Crystal, Space group, System, Theory, Remark, Result, measured
defect chalcopyrite HgGa2S4, -, -, DFT-PBE, -, formation energy -0.56 eV/atom, -
ordered Hf0.5Zr0.5N, No. 12, -2.4% uniaxial deformation along [010], DFT-PBE, -, "density of states within about 0.2 eV of the Fermi level 0.308 states/eV per atom; energy relative to the unstrained cell 7.661 meV/atom; uniaxial stress, positive in tension -8.802 GPa", -
Sr2Hf2SiCl5, No. 71, -0.5% (010) biaxial strain, DFT-PBEsol, -, lattice constant a 3.876 Å; lattice constant b 7.563 Å; lattice constant c 15.94 Å; density 5.243 g/cm³; mean distance to the nearest neighbour 2.661 Å; shortest distance from Si to its first shell of neighbours 2.533 Å, -
B2 NiAl, Pm-3m, -, DFT (LDA), -, density of states within about 0.2 eV of the Fermi level 0.397 states/eV per atom; mean Fermi velocity 7.195 10⁵ m/s, -
NaVO2, No. 166, +3% (001) biaxial strain, DFT-PBEsol, not the ground state, lattice constant a 3.041 Å; lattice constant c 15.85 Å; density 4.149 g/cm³; mean distance to the nearest neighbour 2.128 Å; shortest distance from Na to its first shell of neighbours 2.369 Å; longest distance from Na to its first shell of neighbours 2.372 Å, "unstrained NaVO2 (α-NaFeO2 type, R-3m): a = 3.01, c = 16.07 Å (approximate, recalculated lattice parameters)"
GeSi2, No. 12, "uniaxial [100] strain of +3%, laterally clamped", DFT-PBE, -, "hole mass (harmonic mean over directions) 0.160 m_e; energy relative to the unstrained cell 9.478 meV/atom; uniaxial stress, positive in tension 4.588 GPa", -
AgBS2, No. 122, -, DFT-PBEsol, -, hole mass (harmonic mean over directions) 0.758 m_e, -
ordered W0.5Mo0.5N, No. 44, -, DFT-PBEsol, -, density of states within about 0.4 eV of the Fermi level 0.544 states/eV per atom, -
CaF2, No. 136, -, DFT-PBE, -, formation energy -3.87 eV/atom, CaF2 (Fm-3m): formation enthalpy -1220 kJ/mol (298 K)
MgCu4Sn, F-43m, -, DFT (LDA), doubtful, density of states within about 0.2 eV of the Fermi level 0.148 states/eV per atom, -
RuSi, No. 194, relaxed from the NiAs structure type, DFT (LDA), -, density of states within about 0.2 eV of the Fermi level 0.530 states/eV per atom; energy relative to the P213 structure 267.6 meV/atom, -
Al6PAs5, No. 6, -3% (001) biaxial strain, HSE06@PBE, -, theoretical band gap 1.71 eV, -
B2NSb, No. 160, -, DFT-PBEsol, -, density of states within about 0.2 eV of the Fermi level 0.206 states/eV per atom; mean Fermi velocity 4.828 10⁵ m/s, -
TaTiSi2, No. 65, -, LAK, -, density of states within about 0.2 eV of the Fermi level 0.475 states/eV per atom; mean Fermi velocity 5.027 10⁵ m/s, -
BaCaW2O8, I-4, -, DFT-r2SCAN, -, lattice constant a 5.469 Å; lattice constant c 11.99 Å; density 6.230 g/cm³; mean distance to the nearest neighbour 1.922 Å; shortest distance from Ba to its first shell of neighbours 2.668 Å; longest distance from Ba to its first shell of neighbours 2.709 Å, -
GeSc2Te4, -, sheet, DFT-PBEsol, -, electron affinity 4.56 eV, -
PtNi2GaAl2, No. 65, -, PET-OMat-S (machine-learned potential), -, lowest optical phonon at the zone centre (negative if imaginary) 72.65 cm⁻¹, -
Mn2ZrSnO6, R3, -, DFT-r2SCAN, -, largest spin moment on one atom 4.488 μB, -
Bi5Sb3Se12, Pm, -, r²SCAN+D3(BJ), -, hole mass (harmonic mean over directions) 1.353 m_e, -
Mg14SnSb, No. 38, -1.2% (001) biaxial strain, AM05, -, density of states within about 0.4 eV of the Fermi level 0.415 states/eV per atom, -
SnSi7C5Ge3, No. 6, -0.75% (010) biaxial strain, DFT-PBEsol, -, "density of states within about 0.4 eV of the Fermi level 0.203 states/eV per atom; energy relative to the unstrained cell 1.385 meV/atom; mean in-plane stress, positive in tension -2.102 GPa", -
ordered Y3Ta0.5Nb0.5O7, No. 12, -, SevenNet-l3i5+D3(BJ) (machine-learned potential), -, volume 13.3 Å³/atom, -
TiMoSSe3, No. 156, -, PBE+D3(BJ), -, density 5.829 g/cm³; mean distance to the nearest neighbour 2.494 Å; lattice constant a 3.324 Å; lattice constant c 12.29 Å; mean distance from the Ti site to its 6 nearest neighbours 2.481 Å, -
Cr4S3OBr4, -, "2D sheet, under an in-plane biaxial strain of +2%", DFT-PBEsol, -, magnetic moment 1.00 μB/atom, -